At the r2SCAN molecular dynamics level, one impact of a neutral 50 eV Ar atom on fully CH$_3$-terminated Si(111) surface (at normal incidence onto a 0 K slab, aimed 0.1 Å from the highest Si, flight line 0.96 Å from H (height 2.3 Å above the top) and 0.99 Å from H (height 2.3 Å above the top)) (remark: one trajectory, not a mean) shows a final kinetic energy E$_k$ of the atoms left behind after a 318 fs simulation of 9.68 eV, an end-of-run PE gain (after 318 fs) of 26.15 eV and an energy lost to the surrounding solid (modeled as damping) by the end of the simulation at 318 fs of 13.60 eV.